PET-MAD-S 1.6 (machine-learned potential) gives the (100) surface of ZrInAl2 (space group I-4m2) (8.0 Å film) a surface energy of 1.58 J/m2.
r2SCAN+rVV10 gives a nanosheet of calcium thallium iodide CaTlI3 (space group P21/m, no. 11) (2-layer) an electron affinity of 2.58 eV.
r2SCAN+rVV10 gives platinum-site gold (Au_Pt) in intermetallic BaPtCu (space group P-6m2, no. 187) (1 out of 8) a substitution energy of 0.06 eV.
r2SCAN+D3(BJ)-ATM gives a neutral arsenic vacancy (V_As) (site 2 of 2) in In3PAs2 (space group P21, no. 4) (periodic cell with 24 atoms) (remark: doubtful: the moment doesn't fit the electron count, so bands are partly filled on this k-mesh) a net spin moment of the cell of 0.667 μB and a largest spin moment on one atom of 0.106 μB.
DFT (r2SCAN) predicts that La2ScTe2S2(100) surface (space group I4/mmm, no. 139) (9.5 Å thick film) has a surface energy of 0.51 J/m2.
PET-MAD-S 1.6 (machine-learned potential) predicts that BeCd3TeSe3 (space group R3m, no. 160) has a bulk modulus of 50 GPa.
optB88-vdW gives intermetallic RhNiCuGa(110) surface (space group F-43m, no. 216) (6.1 Å thick film) a work function of 4.90 eV.
DFT (r2SCAN) predicts that intermetallic Zr3Au3Cu2(10-10) surface (space group P-62m, no. 189) (17.8 Å thick film) has a work function of 4.43 eV.
DFT (r2SCAN) predicts that Ge substituting for Co in hcp Co (space group P63/mmc) (6.25% Ge) has a density of states within about 0.4 eV of the Fermi level of 0.815 states/eV per atom, a spin polarisation near the Fermi level of -62.76 %, a net spin moment of the cell of 25.06 μB and a largest spin moment on one atom of 1.790 μB.
DFT (r2SCAN) gives a (100)-cut slab of intermetallic HfPd2Au6 (around 12 Å in thickness, indices relative to the ordered structure's axes, outermost Au exchanged for Hg) a density of states within about 0.2 eV of the Fermi level of 0.351 states/eV per atom.
DFT (LDA) gives neutral antisite strontium on the lithium sublattice (Sr_Li) in lithium strontium niobium oxide Li3SrNb4O12 (space group Im-3, no. 204) (40-atom cell, μ_i = μ_i(pure element)) (remark: doubtful: it includes the strain energy of another functional's geometry) a formation energy of -1.48 eV.
hybrid DFT (HSE06) gives gallium-site zinc (Zn_Ga) (site 1 of 2) in ordered Ga0.75Al0.25P (space group C2221, no. 20) (1 out of 12) a theoretical widest gap near the Fermi level of 2.178 eV and a theoretical gap between filled and empty levels of 0.000 eV.
DFT-PBEsol gives the (100) surface of RuPS (space group P21/c) (16.0 Å film) an electron affinity of 4.79 eV.
SevenNet-0 (machine-learned potential) gives bismuth-site tungsten (W_Bi) (3-fold site) in laitakarite (Bi4Se3) (1 out of 16) (remark: doubtful: it includes the strain energy of another functional's geometry) a substitution energy of 3.10 eV.
hybrid DFT (HSE06) predicts that intermetallic FeCo5Zn2(100) surface (space group I4/mmm, no. 139) (5.9 Å thick film) has a theoretical band gap of 0.00 eV.
DFT (r2SCAN) gives tantalum-site antimony (Sb_Ta) in barium lanthanum tantalum oxide Ba2LaTaO6 (space group R-3, no. 148) (1 out of 4) a theoretical widest gap near the Fermi level of 4.251 eV and a theoretical gap between filled and empty levels of 4.251 eV.